Computed values

CuAgZnSiSe2Te2 (C2); LAK (remark: doubtful: it includes the strain energy of another functional's geometry); ΔEf: -0.32 eV/atom